With RPBE on r2SCAN geometries, we obtain for Ga_Ru substitutional defect in amorphous Ru₇₂B₂₈ (averaged over the different sites) (remark: the same calculation in r2SCAN missed its lab check; a learned potential made the glass; some hops end in hardly any well; some hops differ from the host atom's; only 2 sites gave a value; sites were chosen for an easy hop of the host's atom) a relative activation energy for vacancy hopping vs Ru (barrier difference less binding) of -0.80 eV. Calculations on P_Ru substitutional defect in amorphous Ru₅₀Ta₅₀ (averaged over the different sites) with PBEsol on r2SCAN geometries (remark: the same calculation in r2SCAN missed its lab check; a learned potential made the glass; only 2 sites gave a value; sites were chosen for an easy hop of the host's atom) yield a relative activation energy for vacancy hopping vs Ru (barrier difference less binding) of -0.12 eV.